{"formula": "Ga2Pt2YLa(0001) surface", "sg": "P-3m1", "case": "half a layer of La termination above PtGa", "xc": "DFT-r2SCAN", "vacuum work function [eV]": 2.04}
{"formula": "CuGe2As3(101) surface", "sg": "Imm2", "case": "As termination above 2 As", "xc": "DFT-r2SCAN", "vacuum work function [eV]": 5.59}
{"formula": "IrVTi2(111) surface", "sg": "Ama2", "case": "2 Ti termination above 2 Ir", "xc": "DFT-r2SCAN", "vacuum work function [eV]": 3.63}
{"formula": "AlGaZn2La(011) surface", "sg": "Imm2", "case": "Zn termination above Zn and Ga", "xc": "DFT-r2SCAN", "vacuum work function [eV]": 4.23}
{"formula": "Cu2PSe4", "sg": "I-42m", "case": "(001) surface, ending in half a plane of P over 2 Se", "xc": "DFT-r2SCAN", "vacuum work function [eV]": 5.41}
{"formula": "SrPdSnGe2", "sg": "I4mm", "case": "(001) surface, ending in half a plane of Sr over Pd", "xc": "DFT-r2SCAN", "vacuum work function [eV]": 2.01}
{"formula": "Ta6Fe7", "sg": "R-3m", "case": "(10-11) surface, ending in Ta over Fe", "xc": "DFT-r2SCAN", "vacuum work function [eV]": 4.31}
{"formula": "D03 GaFe3(100) surface", "case": "FeGa termination above 2 Fe", "xc": "DFT-r2SCAN", "vacuum work function [eV]": 3.88}
{"formula": "Ga2Np(0001) surface", "sg": "P6/mmm", "case": "Np termination above 2 Ga", "xc": "DFT-r2SCAN", "vacuum work function [eV]": 3.22}
{"formula": "Ca6InO8", "sg": "Fm-3m", "case": "(111) surface, ending in O over 3 Ca", "xc": "DFT-r2SCAN", "vacuum work function [eV]": 3.81}
{"formula": "PtRu5(10-10) surface", "sg": "P-62m", "case": "2 Ru termination above 2 Ru", "xc": "DFT-r2SCAN", "vacuum work function [eV]": 4.51}
{"formula": "In3Au3Sr(121) surface", "sg": "Pmmn", "case": "In termination above 2 Au", "xc": "DFT-r2SCAN", "vacuum work function [eV]": 3.88}
{"formula": "ZnMn3C(111) surface", "sg": "Pm-3m", "case": "Mn3Zn termination above C", "xc": "DFT-r2SCAN", "vacuum work function [eV]": 4.48}
{"formula": "Cu2CoSnSe4", "sg": "I-42m", "case": "(110) surface, ending in CoSnSe2 over Se", "xc": "DFT-r2SCAN", "vacuum work function [eV]": 5.19}
{"formula": "Ti3CN2(001) surface", "sg": "Immm", "case": "TiN termination above TiC", "xc": "DFT-r2SCAN", "vacuum work function [eV]": 2.79}
{"formula": "cubic Cu5Lu(111) surface", "case": "Lu termination above Cu", "xc": "DFT-r2SCAN", "vacuum work function [eV]": 3.35}
{"formula": "AlFe6Ge(112) surface", "sg": "P4/mmm", "case": "AlFe6Ge termination above AlFe6Ge", "xc": "DFT-r2SCAN", "vacuum work function [eV]": 4.69}
{"formula": "holmium digallide(10-11) surface", "sg": "P6/mmm", "case": "Ga termination above Ho", "xc": "DFT-r2SCAN", "vacuum work function [eV]": 4.16}
{"formula": "ErZrSb", "sg": "I4/mmm", "case": "(110) surface, ending in half a plane of Zr over ErSb", "xc": "DFT-r2SCAN", "vacuum work function [eV]": 3.48}
{"formula": "Ru2MnSn", "sg": "Fm-3m", "case": "(111) surface, ending in Ru over Sn", "xc": "DFT-r2SCAN", "vacuum work function [eV]": 4.03}
{"formula": "Ga5Sr6N(10-14) surface", "sg": "R-3c", "case": "Sr termination above Sr and 2 Ga", "xc": "DFT-r2SCAN", "vacuum work function [eV]": 2.71}
{"formula": "Rh3DyB2(0001) surface", "sg": "P6/mmm", "case": "half a layer of DyB2 termination above 3 Rh", "xc": "DFT-r2SCAN", "vacuum work function [eV]": 3.24}
{"formula": "Pd2RuTa(001) surface", "sg": "P4/mmm", "case": "TaRu termination above 2 Pd", "xc": "DFT-r2SCAN", "vacuum work function [eV]": 5.04}
{"formula": "Mo3WNb4(100) surface", "sg": "P4/mmm", "case": "half a layer of Nb termination above WMo3", "xc": "DFT-r2SCAN", "vacuum work function [eV]": 3.51}
{"formula": "ε-titanium monoxide(10-10) surface", "case": "O termination above Ti", "xc": "DFT-r2SCAN", "vacuum work function [eV]": 3.97, "experimental value": "TiO (phase not stated): work function = 4.7 eV (photoemission spectroscopy)"}
{"formula": "GaMg3Sr(001) surface", "sg": "P21/m", "case": "Mg termination above Sr", "xc": "DFT-r2SCAN", "vacuum work function [eV]": 2.87}
{"formula": "cubic quadruple perovskite Mn7LaO12(100) surface", "case": "half a layer of O termination above LaMn3O4", "xc": "DFT-r2SCAN", "vacuum work function [eV]": 3.90}
{"formula": "Cu3YO4(100) surface", "sg": "Pm-3n", "case": "half a layer of YCu2 termination above CuO4", "xc": "DFT-r2SCAN", "vacuum work function [eV]": 3.46}
{"formula": "Al3IrNiCoZr3(11-20) surface", "sg": "P-6", "case": "Al termination above Zr", "xc": "DFT-r2SCAN", "vacuum work function [eV]": 3.76}
{"formula": "RuPSe(100) surface", "sg": "P21/c", "case": "Se termination above Ru", "xc": "DFT-r2SCAN", "vacuum work function [eV]": 4.83}
{"formula": "Cu2Ba3As4(100) surface", "sg": "C2/m", "case": "half a layer of Ba termination above As", "xc": "r2SCAN+rVV10", "vacuum work function [eV]": 2.42}
{"formula": "RuNb8(110) surface", "sg": "I4/mmm", "case": "Nb2Ru termination above 3 Nb", "xc": "DFT-r2SCAN", "vacuum work function [eV]": 4.30}